SmCoC2 in Amm2; r2SCAN meta-GGA; average QTAIM atomic volume of Sm: 16.2 Å^3; average QTAIM atomic volume of Co: 12.6 Å^3; average QTAIM atomic volume of C: 10.7 Å^3
Ba2Rh3AuSn4 in P-4m2; r2SCAN meta-GGA; average QTAIM atomic volume of Ba: 25.5 Å^3; average QTAIM atomic volume of Rh: 24.1 Å^3; average QTAIM atomic volume of Au: 25.3 Å^3; average QTAIM atomic volume of Sn: 23.0 Å^3
VFe2Rh5 in Pbam; r2SCAN meta-GGA; average QTAIM atomic volume of V: 8.8 Å^3; average QTAIM atomic volume of Fe: 10.2 Å^3; average QTAIM atomic volume of Rh: 15.9 Å^3
Y8Al3Ge9 in C2/m; r2SCAN meta-GGA; average QTAIM atomic volume of Y: 16.6 Å^3; average QTAIM atomic volume of Al: 17.2 Å^3; average QTAIM atomic volume of Ge: 27.2 Å^3